Simulation summary

At the PBE+D3(BJ) level, I replacing Se (ISe) (site 1 of 3) in trigonal WNbSSe$_3$ (space group P3m1) (sublattice concentration 1/12) shows a substitution energy of -0.12 eV.

At the DFT-PBEsol level, Si replacing N (SiN) (next to 4 Sc and 2 Y) in orthorhombic Sc$_3$Y$_2$N$_5$ (space group Immm) (sublattice concentration 1/15) shows a substitution energy of 6.29 eV.

At the PET-OMat-S+D3(BJ) (machine-learned potential) level, Sb substituting for Pb in vacancy-ordered double perovskite Cs2PbCl6 (space group Fm-3m) (1 in 4) shows a substitution energy of -0.67 eV.

According to DFT-PBE, Fe replacing Cu (FeCu) (12-fold site) in cuprostibite (Cu$_2$Sb) (sublattice concentration 1/16) has a substitution energy of 0.28 eV.

At the DFT (r2SCAN) level, Zr substituting for Ta in theta-TaN (space group P-6m2) (1 in 18) shows a substitution energy of -0.16 eV.

At the DFT (LDA) level, Pb replacing Bi (PbBi) (site 1 of 3) in triclinic Bi$_3$SbSe$_3$Te$_3$ (space group P1) (sublattice concentration 1/9) (remark: doubtful: it includes the strain energy of another functional's geometry) shows a substitution energy of 0.04 eV.

At the DFT-PBE level, Si substituting for P (next to 3 Ga and 1 In) in CuPt-ordered InGaP2 (space group R3m) (under +1.5% of biaxial strain in the (0001) plane ({111} on the underlying cubic axes), 1 in 14) shows a substitution energy of 1.56 eV.

At the PET-OMAD-S (machine-learned potential) level, Ta replacing Hf (TaHf) in rhombohedral Hf$_2$CO (space group R$\bar{3}$m) (sublattice concentration 1/14) shows a substitution energy of 1.36 eV.